Computed values

| formula | system | theory | remark | NQCC C_Q for ¹⁷O [MHz] |
|---|---|---|---|---|
| low-density amorphous InGaZnO4 (4.75 g/cm³) | O atom (bonded to 2 In and 1 Ga; 3.42 Å from the defect) at an O vacancy holding one H (charge +1; as H on metal; the missing O was bonded to 1 In, 1 Ga and 1 Zn; nearest metals Zn at 1.8 Å, Ga at 2.2 Å, In at 2.2 Å, Ga at 3.2 Å and Zn at 3.7 Å) | HSE06 on r2SCAN geometries | such values missed their lab check; a learned potential made the glass | 5.79 |